Simulation summary

Task: estimate the transition-state theory on PBEsol with r2SCAN+rVV10's prefactor result for a single Cu adatom on Ta(110) with Ir in a quarter of its top layer (remark: not checked against measurements; the added element's arrangement is assumed).
Answer: single-path hopping rate in the most favourable direction at 25 °C 1900 s⁻¹, single-path hopping rate in the most favourable direction at 100 °C 120000 s⁻¹, single-path hopping rate in the most favourable direction at 250 °C 1.4e+07 s⁻¹ and single-path hopping rate in the most favourable direction at 400 °C 2e+08 s⁻¹

Task: estimate the transition-state theory on r2SCAN+rVV10 with rev-vdW-DF2's prefactor result for a single Mg adatom on bare TiN(111), ending in Ti (remark: this method missed its lab check on barriers; the program warned about an electronic state; the slab's magnetism may be an artefact; only a scale, as the barrier is under 3 kT).
Answer: single-path hopping rate in the most favourable direction at 25 °C 5.7e+11 s⁻¹, single-path hopping rate in the most favourable direction at 100 °C 7.5e+11 s⁻¹, single-path hopping rate in the most favourable direction at 250 °C 1e+12 s⁻¹ and single-path hopping rate in the most favourable direction at 400 °C 1.2e+12 s⁻¹

Q: What does transition-state theory on RPBE give for a lone Cu adatom on the Zr-alloyed Co(0001) surface, with Zr in 25% of top-layer sites (remark: not checked against measurements; the added element's arrangement is assumed)?
A: The single-path hopping rate in the most favourable direction at 25 °C is 540 s⁻¹, the single-path hopping rate in the most favourable direction at 100 °C is 52000 s⁻¹, the single-path hopping rate in the most favourable direction at 250 °C is 9.3e+06 s⁻¹ and the single-path hopping rate in the most favourable direction at 400 °C is 1.7e+08 s⁻¹.

Task: estimate the transition-state theory on RPBE with r2SCAN+rVV10's prefactor result for an isolated Ru adatom on one Nb layer pseudomorphic with Mo(110) (remark: not checked against measurements; the added element's arrangement is assumed).
Answer: single-path hopping rate in the most favourable direction at 25 °C 580 s⁻¹, single-path hopping rate in the most favourable direction at 100 °C 47000 s⁻¹, single-path hopping rate in the most favourable direction at 250 °C 7.1e+06 s⁻¹ and single-path hopping rate in the most favourable direction at 400 °C 1.1e+08 s⁻¹

Task: estimate the transition-state theory on RPBE with PBEsol's prefactor result for a single Rh adatom on a pseudomorphic Ru overlayer two atomic layers thick on Rh(111) (remark: not checked against measurements; the added element's arrangement is assumed).
Answer: single-path hopping rate in the most favourable direction at 25 °C 210000 s⁻¹, single-path hopping rate in the most favourable direction at 100 °C 5.8e+06 s⁻¹, single-path hopping rate in the most favourable direction at 250 °C 2.6e+08 s⁻¹ and single-path hopping rate in the most favourable direction at 400 °C 2.1e+09 s⁻¹

Task: estimate the transition-state theory on PBEsol with r2SCAN+rVV10's prefactor result for a single adsorbed cobalt atom on (111)-oriented copper strained 3% in biaxial tension (remark: not checked against measurements; only a scale, as the barrier is under 3 kT).
Answer: single-path hopping rate in the most favourable direction at 25 °C 3.1e+11 s⁻¹, single-path hopping rate in the most favourable direction at 100 °C 4.6e+11 s⁻¹, single-path hopping rate in the most favourable direction at 250 °C 7.2e+11 s⁻¹ and single-path hopping rate in the most favourable direction at 400 °C 9.3e+11 s⁻¹

Task: estimate the transition-state theory on r2SCAN+rVV10 result for a lone Mo adatom on the Zn-alloyed W(110) surface, with Zn in 25% of top-layer sites (remark: not checked against measurements; the added element's arrangement is assumed).
Answer: single-path hopping rate in the most favourable direction at 25 °C 5.4e-15 s⁻¹, single-path hopping rate in the most favourable direction at 100 °C 1.3e-09 s⁻¹, single-path hopping rate in the most favourable direction at 250 °C 0.0019 s⁻¹ and single-path hopping rate in the most favourable direction at 400 °C 4.8 s⁻¹

Task: estimate the transition-state theory on rev-vdW-DF2 with r2SCAN+rVV10's prefactor result for a single Al adatom on Si(100)-(2×1), with one H on each dimer atom (remark: the same calculation in r2SCAN+rVV10 missed its lab check on barriers).
Answer: single-path hopping rate in the most favourable direction at 25 °C 8.4e+10 s⁻¹

Task: estimate the transition-state theory on r2SCAN+rVV10 with PBEsol's prefactor result for a lone Cu adatom on the Sn-alloyed Ru(0001) surface, with Sn in 25% of top-layer sites (remark: not checked against measurements; the slab's magnetism may be an artefact; the added element's arrangement is assumed).
Answer: single-path hopping rate in the most favourable direction at 25 °C 360 s⁻¹, single-path hopping rate in the most favourable direction at 100 °C 33000 s⁻¹, single-path hopping rate in the most favourable direction at 250 °C 5.7e+06 s⁻¹ and single-path hopping rate in the most favourable direction at 400 °C 1e+08 s⁻¹

Q: What does transition-state theory on PBEsol with r2SCAN+rVV10's prefactor give for a single Cu adatom on 4H-SiC(0001), with one H on each top Si atom (remark: the same calculation in r2SCAN+rVV10 missed its lab check on barriers)?
A: The single-path hopping rate in the most favourable direction at 25 °C is 5.1e+06 s⁻¹, the single-path hopping rate in the most favourable direction at 100 °C is 6.3e+07 s⁻¹, the single-path hopping rate in the most favourable direction at 250 °C is 1.1e+09 s⁻¹ and the single-path hopping rate in the most favourable direction at 400 °C is 5.4e+09 s⁻¹.

Q: What does transition-state theory on HSE06//r2SCAN+rVV10 with r2SCAN+rVV10's prefactor give for an isolated H adatom on the bare GaN(10-10) surface (remark: the same calculation in r2SCAN+rVV10 missed its lab check on barriers)?
A: The single-path hopping rate in the most favourable direction at 25 °C is 3.1e-21 s⁻¹, the single-path hopping rate in the most favourable direction at 100 °C is 2e-14 s⁻¹, the single-path hopping rate in the most favourable direction at 250 °C is 1.2e-06 s⁻¹ and the single-path hopping rate in the most favourable direction at 400 °C is 0.026 s⁻¹.

Q: What does transition-state theory on rev-vdW-DF2 with r2SCAN+rVV10's prefactor give for an isolated N adatom on single-layer MoS2 (remark: the same calculation in r2SCAN+rVV10 missed its lab check on barriers; the adatom is metastable, as it's lower once it enters or rearranges the surface)?
A: The single-path hopping rate in the most favourable direction at 25 °C is 0.00017 s⁻¹, the single-path hopping rate in the most favourable direction at 100 °C is 0.32 s⁻¹, the single-path hopping rate in the most favourable direction at 250 °C is 1800 s⁻¹ and the single-path hopping rate in the most favourable direction at 400 °C is 220000 s⁻¹.